First-principles data

crystal, symmetry, system, functional, remark, result
SbVO4, P2_1/c, -, SevenNet-0 (machine-learned potential), not the ground state, bulk modulus 178 GPa
MgZn5O6, P-4m2, "Ni-on-Zn substitution (Ni_Zn) (site 1 of 3), on 1 of 20 sublattice sites", DFT (PBEsol), "doubtful: the moment doesn't fit the electron count, so bands are partly filled on this k-mesh", computed widest gap near the Fermi level 0.470 eV; computed gap between filled and empty levels 0.000 eV
Sn6Sb2TeSe3, P-1, "S substituting for Se (site 2 of 2), 1 in 9", HSE06 hybrid DFT, "doubtful: the cells may differ in a second way, such as a distortion that only some of them made, so their differences needn't come from the stated change", density of states within about 0.4 eV of the Fermi level 0.314 states/eV per atom
Pb2Sn2SeS3, Cmmm, -, DFT (PBEsol), -, computed band gap 0.00 eV
Sc5Co4Pd, P4/mmm, -, DFT-LDA, doubtful: it includes the strain energy of another functional's geometry, formation energy -0.51 eV/atom
Cu5Al4, I4/mmm, -, r²SCAN+rVV10, -, density of states within about 0.4 eV of the Fermi level 0.282 states/eV per atom
IGZO, R3m, "Re-on-Ga substitution (Re_Ga), on 1 of 4 sublattice sites", optB88-vdW, "doubtful: differences from other cells or methods may come from unequal k-meshes, smearings or other settings", largest spin moment on one atom 2.721 μB
(010)-oriented Pb3SnS4 surface, P2_1/m, 8.3 Å thick film, DFT (PBEsol), -, electron affinity 3.38 eV